{"formula": "orthorhombic calcium zirconium sulfide", "sg": "Pnma, #62", "case": "absolute temperature 300 K", "xc": "DFT (r2SCAN)", "median free path (heat carriers) [nm]": 16, "median speed (heat carriers) [km/s]": 2.7, "median lifetime (heat carriers) [ps]": 5.2}
{"formula": "tetragonal ZnMnO2", "sg": "I-42d, #122", "xc": "r2SCAN+U", "isochoric specific heat at 298 K [J/(g K)]": 0.530}
{"formula": "rhombohedral LaCu3Te3", "sg": "R-3, #148", "xc": "r2SCAN and r2SCAN+rVV10", "static permittivity": 17.2}
{"formula": "orthorhombic ordered SnSe0.5S0.5", "sg": "Pmn21, #31", "xc": "r2SCAN and r2SCAN+rVV10", "highest polar longitudinal frequency [cm-1]": 295}
{"formula": "orthorhombic Na2H2P2O7", "sg": "Fddd, #70", "xc": "DFT (r2SCAN)", "remark": "has imaginary modes", "most imaginary phonon frequency [cm-1]": -684, "highest phonon frequency [cm-1]": 1500}
{"formula": "hexagonal Li2O2", "sg": "P63/mmc", "case": "holes", "xc": "HSE06 + SOC", "Seebeck coefficient at 300 K (doping 1e+18 per cm³) [μV/K]": 771, "Seebeck coefficient at 300 K (doping 1e+19 per cm³) [μV/K]": 572, "Seebeck coefficient at 300 K (doping 1e+20 per cm³) [μV/K]": 374, "Seebeck coefficient at 300 K (doping 1e+21 per cm³) [μV/K]": 181}
{"formula": "trigonal zirconium molybdate", "sg": "P-3m1, #164", "xc": "r2SCAN+rVV10", "percent change of axes for 1 percent of volume (a)": -0.13, "percent change of axes for 1 percent of volume (c)": 1.25}
{"formula": "SrGa4O7", "sg": "Pmn21", "xc": "DFT (r2SCAN)", "highest polar longitudinal frequency [cm-1]": 792}
{"formula": "CdIn2GeN4", "sg": "I-42m", "case": "holes", "xc": "r2SCAN + SOC", "remark": "The undoped crystal's own electrons and holes change the coefficient by 10 μV/K or more up to 10¹⁹ per cm³ at 600 K and up to 10²⁰ at 900 K, and the second set's often at heavier doping and lower temperature too. Those values, of which some even have their sign reversed, hang on the gap, and on giving electrons and holes the same relaxation time. r2SCAN usually makes a gap too narrow. HSE06 gives these bands a gap of 1.16 eV", "Seebeck coefficient at 300 K (doping 1e+18 per cm³) [μV/K]": 626, "Seebeck coefficient at 300 K (doping 1e+19 per cm³) [μV/K]": 434, "Seebeck coefficient at 300 K (doping 1e+20 per cm³) [μV/K]": 274, "Seebeck coefficient at 300 K (doping 1e+21 per cm³) [μV/K]": 143}
{"formula": "orthorhombic GeRuS", "sg": "Pmn21, #31", "case": "CB electrons", "xc": "HSE06 + SOC", "highest power factor over relaxation time (300 K) [×10¹⁰ W/(m K² s)]": 7.7, "highest power factor over relaxation time (600 K) [×10¹⁰ W/(m K² s)]": 27, "highest power factor over relaxation time (900 K) [×10¹⁰ W/(m K² s)]": 51}
{"formula": "Pr(SO4)Cl", "sg": "P21/c", "case": "at 300 K", "xc": "DFT (r2SCAN)", "median free path (heat carriers) [nm]": 5.6, "median speed (heat carriers) [km/s]": 2.2, "median lifetime (heat carriers) [ps]": 2.4}
{"formula": "tetragonal ordered In0.5Al0.5Se", "sg": "I4/mcm, #140", "xc": "HSE06 + SOC", "undoped conductivity over relaxation time (300 K) [×10¹⁸ per Ω m s]": 35, "undoped conductivity over relaxation time (600 K) [×10¹⁸ per Ω m s]": 37, "undoped conductivity over relaxation time (900 K) [×10¹⁸ per Ω m s]": 41}